Calculations on a thin (010)-oriented layer of Ta₃Al (≈10-Å-thick layer, indices in the ordered crystal's lattice basis) with HSE06 yield a calculated band gap of 0.0 eV.
With PBEsol, we obtain for the Sr₂CdSb₂ (100) surface (space group No. 36) (film 4.7 angstroms in thickness) a VBM depth below vacuum of 3.9 eV.
Calculations on the CrGe₂ (001) surface (space group No. 62) (film 8.2 angstroms in thickness) with HSE06 yield a DOS near EF (about ±0.2 eV) of 0.320 states/eV per atom, a spin polarization near EF of 10.75 % and a maximum local spin moment of 3.533 Bohr magnetons.
Calculations on the IrInO₄ (001) surface (space group No. 14) (film 5.2 angstroms in thickness) with r2SCAN yield an average distance from each atom to its closest neighbor of 1.938 Å, a geometric slab thickness excluding atomic radii of 4.421 Å and a smallest interatomic separation of 1.830 Å.
With PET-MAD-S 1.6 (machine-learned potential), we obtain for La₂Pt₃HgSn₄ (space group No. 115) a volume of 23 Å³/atom.
With r2SCAN, we obtain for the Nb₆FeAs₂ (10-10) surface (space group No. 189) (film 18.3 angstroms in thickness) a workfunction of 4.1 eV.
Calculations on Ba₂Au₄ZnGa₃ (space group No. 21) with r2SCAN+rVV10 yield a DOS near EF (about ±0.4 eV) of 0.500 states/eV per atom.
Calculations on the Hf₂WIrO₈ (100) surface (space group No. 35) (film 10.2 angstroms in thickness) with r2SCAN-L (remark: doubtful: it includes the strain energy of another functional's geometry) yield a specific surface energy of 1.8 J m-2.